Computed values

As(NMe2)3 adsorbed on α-cristobalite SiO2(101) with 4.9 single silanols per nm², coverage 0.61 per nm², intact | r2SCAN+rVV10 | distortion energy of the surface on adsorption 0.28 eV | ΔE<sub>def</sub> of the adsorbate 0.09 eV | adsorbate-slab interaction energy, excluding deformation energies -1.36 eV | adsorption energy contribution from nonlocal vdW correlation -0.45 eV
H<sub>2</sub>O<sub>2</sub> adsorbed at the a-Si<sub>3</sub>N<sub>4</sub> surface with 4.3 nm⁻² NH<sub>2</sub> and 4.3 nm⁻² NH, coverage 0.86 per nm², intact | r2SCAN+rVV10 (remark: one small patch, and a learned potential made the glass; the surface is metastable, as it has a lower form) | distortion energy of the surface on adsorption 0.12 eV | ΔE<sub>def</sub> of the adsorbate 0.16 eV | adsorbate-slab interaction energy, excluding deformation energies -1.32 eV | adsorption energy contribution from nonlocal vdW correlation -0.20 eV | ΔZPE of adsorption 0.07 eV | highest harmonic wavenumber of the adsorbate 3343 cm-1
HNMe2 adsorbed on bare θ-TaN(0001), ending in Ta, coverage 1.12 per nm², intact | r2SCAN+rVV10 (remark: the surface is metastable, as it has a lower form) | distortion energy of the surface on adsorption 0.14 eV | ΔE<sub>def</sub> of the adsorbate 0.04 eV | adsorbate-slab interaction energy, excluding deformation energies -1.72 eV | adsorption energy contribution from nonlocal vdW correlation -0.35 eV
Co(acac)2 adsorbed on α-Al<sub>2</sub>O<sub>3</sub>(0001), hydroxylated to 15.3 bridging OH per nm², coverage 0.73 per nm², intact | r2SCAN+rVV10 | distortion energy of the surface on adsorption 0.24 eV | ΔE<sub>def</sub> of the adsorbate 0.81 eV | adsorbate-slab interaction energy, excluding deformation energies -2.85 eV | adsorption energy contribution from nonlocal vdW correlation -0.89 eV